Computed values

## Cd3Mg3S4Se2 [P3m1]
PBEsol results
hole conductivity effective mass (directional harmonic mean): 0.536 m0
Hill shear modulus: 16.29 GPa
VRH Young's modulus: 44.52 GPa
elastic constant C11: 79.31 GPa
elastic constant C12: 47.43 GPa